## HfTi2Ni3PdAs4 (Pm)
DFT (r2SCAN) results
number of electrons in occupied 4d states per Pd atom: 9.1
centre of gravity of the occupied Pd 4d states with respect to the Fermi energy: -4.26 eV
number of electrons in occupied 4s states per As atom: 1.6
centre of gravity of the occupied As 4s states with respect to the Fermi energy: -12.23 eV
number of electrons in occupied 4p states per As atom: 3.8
centre of gravity of the occupied As 4p states with respect to the Fermi energy: -4.43 eV

## GaBaKTe$_3$ (Cmcm)
r²SCAN+rVV10 results
number of electrons in occupied 3p states per K atom: 6.0
barycentre of the filled part of the K 3p band referenced to the valence band edge E$_v$: -13.84 eV
number of electrons in occupied 5p states per Ba atom: 6.0
barycentre of the filled part of the Ba 5p band referenced to the valence band edge E$_v$: -13.01 eV
number of electrons in occupied 4s states per Ga atom: 1.2
barycentre of the filled part of the Ga 4s band referenced to the valence band edge E$_v$: -6.58 eV

## Zr6CN (P-31c)
DFT (r2SCAN) results
number of electrons in occupied 4d states per Zr atom: 2.9
centre of gravity of the occupied Zr 4d states with respect to the Fermi energy: -1.53 eV
number of electrons in occupied 2p states per C atom: 3.3
centre of gravity of the occupied C 2p states with respect to the Fermi energy: -2.91 eV
number of electrons in occupied 2p states per N atom: 4.1
centre of gravity of the occupied N 2p states with respect to the Fermi energy: -4.57 eV

## Zn$_5$Pt$_2$Ti$_4$ (P2/m)
DFT (r2SCAN) results
number of electrons in occupied 3d states per Ti atom: 3.1
centre of gravity of the occupied Ti 3d states with respect to the Fermi energy: -1.66 eV
number of electrons in occupied 5d states per Pt atom: 9.0
centre of gravity of the occupied Pt 5d states with respect to the Fermi energy: -4.12 eV
number of electrons in occupied 3d states per Zn atom: 10
centre of gravity of the occupied Zn 3d states with respect to the Fermi energy: -7.38 eV

## NaSi3As3 (Pbam)
DFT (r2SCAN) results
number of electrons in occupied 3p states per Si atom: 2.6
number of electrons in occupied 4s states per As atom: 1.6
barycentre of the filled part of the As 4s band referenced to the valence band edge E$_v$: -10.21 eV
number of electrons in occupied 4p states per As atom: 3.7
barycentre of the filled part of the As 4p band referenced to the valence band edge E$_v$: -2.56 eV

## In$_5$CrZr (P4/mmm)
DFT (r2SCAN) results
number of electrons in occupied 4d states per Zr atom: 3.2
centre of gravity of the occupied Zr 4d states with respect to the Fermi energy: -2.24 eV
number of electrons in occupied 3d states per Cr atom: 5.1
centre of gravity of the occupied Cr 3d states with respect to the Fermi energy: -2.09 eV
number of electrons in occupied 5s states per In atom: 1.1
centre of gravity of the occupied In 5s states with respect to the Fermi energy: -5.99 eV

## In$_2$CuPd$_4$La (R$\bar{3}$m)
DFT (r2SCAN) results
number of electrons in occupied 3d states per Cu atom: 9.8
centre of gravity of the occupied Cu 3d states with respect to the Fermi energy: -2.40 eV
number of electrons in occupied 5s states per In atom: 1.2
centre of gravity of the occupied In 5s states with respect to the Fermi energy: -6.15 eV
number of electrons in occupied 5p states per In atom: 2.1
centre of gravity of the occupied In 5p states with respect to the Fermi energy: -3.06 eV

## Pb4LuSb3O13 (R3m)
DFT (r2SCAN) results
number of electrons in occupied 4f states per Lu atom: 14
barycentre of the filled part of the Lu 4f band referenced to the valence band edge E$_v$: -1.43 eV
number of electrons in occupied 5s states per Sb atom: 0.7
barycentre of the filled part of the Sb 5s band referenced to the valence band edge E$_v$: -8.22 eV
number of electrons in occupied 5p states per Sb atom: 1.1
barycentre of the filled part of the Sb 5p band referenced to the valence band edge E$_v$: -4.81 eV

## Ba3Nb6Si4O26 (P-62m)
DFT (r2SCAN) results
number of electrons in occupied 2p states per O atom: 5.0
barycentre of the filled part of the O 2p band referenced to the valence band edge E$_v$: -2.31 eV

## Sn$_3$Sc$_5$P (P6$_3$/mcm)
DFT (r2SCAN) results
number of electrons in occupied 3d states per Sc atom: 1.9
centre of gravity of the occupied Sc 3d states with respect to the Fermi energy: -1.85 eV
number of electrons in occupied 5s states per Sn atom: 1.4
centre of gravity of the occupied Sn 5s states with respect to the Fermi energy: -7.58 eV
number of electrons in occupied 5p states per Sn atom: 3.3
centre of gravity of the occupied Sn 5p states with respect to the Fermi energy: -2.28 eV

## In$_4$Pd$_4$Ba (I4/m)
DFT (r2SCAN) results
number of electrons in occupied 5p states per In atom: 2.1
centre of gravity of the occupied In 5p states with respect to the Fermi energy: -2.93 eV

## EuRbFr$_2$Cl$_6$ (R$\bar{3}$m)
r²SCAN+rVV10 results
number of electrons in occupied 4p states per Rb atom: 6.0
barycentre of the filled part of the Rb 4p band referenced to the valence band edge E$_v$: -8.37 eV
number of electrons in occupied 5d states per Eu atom: 1.8
number of electrons in occupied 4f states per Eu atom: 6.2
barycentre of the filled part of the Eu 4f band referenced to the valence band edge E$_v$: -0.93 eV
number of electrons in occupied 3p states per Cl atom: 5.6

## CoTe$_2$ (P$\bar{3}$m1)
r²SCAN+rVV10 results
number of electrons in occupied 3d states per Co atom: 8.0
centre of gravity of the occupied Co 3d states with respect to the Fermi energy: -1.63 eV
number of electrons in occupied 5s states per Te atom: 1.9
centre of gravity of the occupied Te 5s states with respect to the Fermi energy: -11.52 eV
number of electrons in occupied 5p states per Te atom: 4.2
centre of gravity of the occupied Te 5p states with respect to the Fermi energy: -3.34 eV

## BaAg3Bi2 (C2/m)
r²SCAN+rVV10 results
number of electrons in occupied 6p states per Bi atom: 4.2
centre of gravity of the occupied Bi 6p states with respect to the Fermi energy: -2.49 eV

## ilmenite SnMgO$_3$
DFT (r2SCAN) results
number of electrons in occupied 5s states per Sn atom: 0.7
barycentre of the filled part of the Sn 5s band referenced to the valence band edge E$_v$: -5.79 eV
number of electrons in occupied 5p states per Sn atom: 0.9
barycentre of the filled part of the Sn 5p band referenced to the valence band edge E$_v$: -3.24 eV
number of electrons in occupied 2p states per O atom: 5.2
barycentre of the filled part of the O 2p band referenced to the valence band edge E$_v$: -1.74 eV

## BiAg$_2$SrSb (P4/nmm)
r²SCAN+rVV10 results
number of electrons in occupied 5s states per Sb atom: 1.7
centre of gravity of the occupied Sb 5s states with respect to the Fermi energy: -9.68 eV
number of electrons in occupied 5p states per Sb atom: 4.4
centre of gravity of the occupied Sb 5p states with respect to the Fermi energy: -2.70 eV